First-principles data

WPd3 in I4/mmm, at 5 GPa / optB86b-vdW / density of states within about 0.2 eV of the Fermi energy: 0.662 states/eV per atom / mean Fermi speed: 3.909 10⁵ m/s
In2Mg in Cmmm / vdW-DF3-opt1 / density of states within about 0.2 eV of the Fermi energy: 0.422 states/eV per atom
Au3Ti in P4/mmm / HSE06 / density of states within about 0.2 eV of the Fermi energy: 0.420 states/eV per atom / mean Fermi speed: 8.234 10⁵ m/s
IrMo2Rh in P4/mmm, +1.6% equibiaxial strain in (001) / r2SCAN-L / density of states within about 0.2 eV of the Fermi energy: 0.544 states/eV per atom / mean Fermi speed: 6.621 10⁵ m/s / E_strained − E_unstrained: 10.40 meV per atom / average in-plane stress (tensile positive): 7.615 GPa
Sc2CH2 in P-3m1, +1% biaxial strain in the (0001) plane / HSE06 / density of states within about 0.2 eV of the Fermi energy: 0.085 states/eV per atom / E_strained − E_unstrained: 1.979 meV per atom / average in-plane stress (tensile positive): 2.900 GPa
Ga4InRhY in P4/mmm / PBEsol / density of states within about 0.2 eV of the Fermi energy: 0.275 states/eV per atom / arithmetic mean of the Voigt and Reuss shear moduli: 48.05 GPa / VRH Young's modulus: 123.4 GPa / C11: 168.5 GPa / C12: 49.54 GPa / C13: 62.93 GPa
AlInLa2 in P4/mmm / PBEsol / density of states within about 0.2 eV of the Fermi energy: 0.537 states/eV per atom / mean Fermi speed: 3.232 10⁵ m/s / arithmetic mean of the Voigt and Reuss shear moduli: 26.15 GPa / VRH Young's modulus: 67.56 GPa / C11: 69.44 GPa / C12: 45.67 GPa
Al2MoTi in P4/mmm / r²SCAN / density of states within about 0.2 eV of the Fermi energy: 0.575 states/eV per atom / mean Fermi speed: 4.113 10⁵ m/s
AgAlBa in P4/nmm, using the BaAgSn cell parameters / HSEsol / density of states within about 0.2 eV of the Fermi energy: 0.826 states/eV per atom
MoRu3 in P63/mmc / HSE06 / density of states within about 0.2 eV of the Fermi energy: 0.826 states/eV per atom
AlV3 in P4/mmm, -2.4% equibiaxial strain in (100) / HSE06 / density of states within about 0.2 eV of the Fermi energy: 0.594 states/eV per atom / mean Fermi speed: 3.157 10⁵ m/s / E_strained − E_unstrained: 15.73 meV per atom / average in-plane stress (tensile positive): -7.599 GPa
GeSi3Y4 in Cm / LDA / density of states within about 0.2 eV of the Fermi energy: 0.531 states/eV per atom
Ti2In2N in R-3m / r2SCAN+SOC / density of states within about 0.2 eV of the Fermi energy: 0.534 states/eV per atom
NSnTi2 in R-3m / r²SCAN / density of states within about 0.2 eV of the Fermi energy: 0.687 states/eV per atom / mean Fermi speed: 3.988 10⁵ m/s
Al5Cu2Rh3 in P4/mmm / optB86b-vdW / density of states within about 0.2 eV of the Fermi energy: 0.277 states/eV per atom
MoPt3 in Pm-3m / PBEsol / density of states within about 0.2 eV of the Fermi energy: 1.157 states/eV per atom / mean Fermi speed: 3.114 10⁵ m/s / spin polarization P close to the Fermi level: 10.39 % / maximum local spin moment: 1.156 Bohr magnetons
B2Rh in Pmmn / r²SCAN / density of states within about 0.2 eV of the Fermi energy: 0.449 states/eV per atom / Drude ħω_p (rms average over x, y and z): 5.028 eV / ρ × λ (directional average): 9.375 10⁻¹⁶ Ω m²
GeSn3Ta4 in P-43m / r²SCAN (remark: doubtful) / density of states within about 0.2 eV of the Fermi energy: 0.834 states/eV per atom
Ba2GeZn in Amm2, using the Ba2SnGe cell parameters / r²SCAN / density of states within about 0.2 eV of the Fermi energy: 0.749 states/eV per atom / mean Fermi speed: 1.947 10⁵ m/s
CrNY2 in R-3m, +1.5% equibiaxial strain in (0001) / MS-B86bl / density of states within about 0.2 eV of the Fermi energy: 0.544 states/eV per atom / mean Fermi speed: 2.942 10⁵ m/s / spin polarization P close to the Fermi level: 8.47 % / maximum local spin moment: 3.942 Bohr magnetons / E_strained − E_unstrained: 4.960 meV per atom / average in-plane stress (tensile positive): 2.548 GPa
NNi6Zn2 in Fm-3m / r²SCAN / density of states within about 0.2 eV of the Fermi energy: 0.642 states/eV per atom
Rh2Cu in I4/mmm, on the lattice of Au2Cu / SCAN / density of states within about 0.2 eV of the Fermi energy: 1.483 states/eV per atom / mean Fermi speed: 2.689 10⁵ m/s
BaF6NaRb2 in Fm-3m / PBEsol (remark: doubtful: the average over energy may be far from the value at the Fermi level itself, and can even change the other way) / density of states within about 0.2 eV of the Fermi energy: 1.231 states/eV per atom
La2Al2Te in R-3m / r²SCAN / density of states within about 0.2 eV of the Fermi energy: 0.472 states/eV per atom / Drude ħω_p (rms average over x, y and z): 2.594 eV / basal-plane Drude plasma energy ħω_p: 2.689 eV / Drude plasma energy ħω_p along the c axis: 2.392 eV / ρ × λ (directional average): 29.66 10⁻¹⁶ Ω m² / in-plane ρ0 × λ (⊥ c): 26.88 10⁻¹⁶ Ω m²